First-principles data

KFeSnO4 (space group Pnma, orthorhombic)
functional: DFT (r2SCAN)
highest spin magnetic moment among all atomic sites: 4.010 μ_B

ordered Ga0.8Al0.2N (space group R3m, rhombohedral), shear strain of +3.38% between the [1-100] and [0001] directions
functional: DFT-PBEsol
hole effective mass (harmonic mean over directions): 0.444 mₑ
strain energy: 3.643 meV/atom
shear stress: 3.071 GPa

RuCuAl4 (space group P4/mmm, tetragonal), biaxial ε∥ = +1%, (001) plane
functional: DFT (r2SCAN)
D(E) averaged from about 0.2 eV below to about 0.2 eV above EF: 0.320 states/eV per atom
strain energy: 2.189 meV/atom
mean in-plane normal stress in the tension-positive convention: 2.069 GPa

Mo3WSe8 (space group Pmm2)
functional: GFN1-xTB (tight binding)
volume: 19.7 Å^3/atom